Calculated properties

[DFT (r2SCAN)] SnGe2N4 in No. 11, Al-on-Ge substitution (site 2 of 2), 1 in 8: total magnetization of the cell = 1 μB, largest local spin magnetic moment μ_spin = 0.270 μB
[LAK] WMoTe3Se, free-standing 2D crystal (remark: doubtful): ionisation energy = 5.01 eV